First-principles data

HSE06 gives SrPa2O6 in No. 71 a calculated bandgap energy of 4.49 eV.

r2SCAN gives AlHfTaO6 in No. 60 a volume of 10.8 A^3/atom.